Calculations on the aqueous conversion of [V(C2H4O2)(OH)(H2O)4]²⁺ (octahedral, triplet, ligand bound by 1 carboxyl O, protonated at carboxyl O) to [V(C2H3O2)(H2O)5]²⁺ (capped trigonal prismatic, triplet, ligand bound by 2 carboxyl O) (balanced by liquid water; ligand, in any protonation state: acetate) with ωB97M-V/SMD//B3LYP-D4 with 12 explicit outer waters and a learned potential's vibrations (remark: not checked against measurements; unsure by about 10 kJ/mol) yield a standard ΔG at 25 °C of 14.0 kJ mol⁻¹.